Computed values

manganese at the (001) twist boundary (Σ5) of fcc iridium, dopant on Ir site, 2.71 dopant atoms/nm² / r2SCAN meta-GGA / nearest-neighbour Mn–Ir spacing (minimum): 2.76 Å / Bader charge q$_{B}$ of the Mn impurity: 1.04 e / segregation-induced normal expansion of the grain boundary, relative to the undecorated boundary: 0.01 Å / magnetic moment at the Mn solute site: 3.84 Bohr magnetons